DFT results

AlSb, chromium interstitial; HSE06; distance from the Cr atom to its nearest neighbour, Al (charge +1) 2.75 Å